a free-standing (101) film of 8 cation layers cut from polar orthorhombic (Pca21) ZrO2, polar axis c, with 5 H2O taken up on each face per 37 Å² cell; r2SCAN+rVV10 (remark: not checked against measurements; includes the effect of the field from its faces' net charge; it may have no barrier to the lower form; only metastable); magnitude of the shear excess stress per face along the cell's 5.06 Å edge 0.04 N/m